Computed values

r²SCAN+rVV10 predicts that TlAuS2 (P4/mbm) has an E<sub>form</sub> of -0.2 eV per atom. r²SCAN+rVV10 shifted to the HSE06 gap predicts that CsCeNiS3 (Cmcm) has a RI (long-wavelength limit) of 2.61, a clamped-ion dielectric permittivity ε(∞) of 6.79, a n(589 nm) of 2.93, a birefringence in the long-wavelength limit of 0.607, a birefringence at 589 nm of 0.764 and a lowest photon energy with direct absorption coefficient α<sub>dir</sub> ≥ 1 μm⁻¹ of 1.66 eV. r²SCAN+rVV10 gives rhombohedral gold mercury bromide (AuHg<sub>3</sub>Br) (R-3m) a real part of the dielectric function at 633 nm of 5.8 and an imaginary part of the dielectric constant at a wavelength of 633 nm of 9.7. r²SCAN predicts that monoclinic yttrium niobium silicide (Y<sub>2</sub>Nb<sub>3</sub>Si<sub>4</sub>) (P2<sub>1</sub>/c) has an imaginary part of the interband dielectric function at 3 eV of 14 and an imaginary part of the interband dielectric function at 5 eV of 10. r²SCAN predicts that Sr4Bi3F17 (P1) has an electron DOS mass m<sub>de</sub> of 11 m_e, an effective density of states in the conduction band at 300 K of 9.6e+20 cm⁻³, an energy separation to the next conduction band of 0.33 eV, an effective mass of a hole (m*<sub>h</sub>) of 6.0 m_e, a hole density-of-states effective mass of 6.7 m_e and a N<sub>V</sub> (300 K) of 4.3e+20 cm⁻³. r²SCAN gives cubic Sc-Ag-Zn compound ScAg<sub>2</sub>Zn (F-43m) a bare plasma frequency ω<sub>pl</sub> of 5.37 eV, an rms Fermi velocity ⟨v_F²⟩^(1/2) of 5.32 ×10⁵ m/s and a ρλ of 10.1 ×10⁻¹⁶ Ω m². r²SCAN+U+rVV10 gives trigonal iron iridium chloride (FeIrCl<sub>6</sub>) (P-31c) an effective mass of electrons of 44.00 m_e. r²SCAN gives Cu2MgSiTe4 (I-42m) an E<sub>g</sub> (r2SCAN, no SOC) of 1.04 eV.